Calculated properties

r2SCAN+rVV10 predicts that a bilayer of α-In2Se3-type Al2Te3 (fourfold side up) on α-In2Se3-type Al2Te3 (fourfold side down) midway between AbBcA BaCcB and AbBcA CbAaC stacking (sites lettered from the bottom, anions in capitals) (remark: not checked against measurements) has an energy relative to AbBcA BaCcB stacking of 18.52 meV per unit cell and an interlayer spacing between the facing atomic planes of 3.670 Å.